Simulation summary

formula & space group & case & functional & remark & result \\
\hline
Ga₄Ti₂Tb & I4/mmm & (112) surface plane & r²SCAN & - & work function 3.9 eV \\
AlNb₃C & Cmcm & interstitial P & r²SCAN & with one C atom pushed out of its site & volume that one added P atom takes up 17.3 Å³ \\
TiMo3As4 & Pm & - & r²SCAN & - & formation energy -0.5 eV per atom \\
IrTiO₄ & Cmmm & - & r²SCAN & - & magnetic moment 0.0 μB per atom \\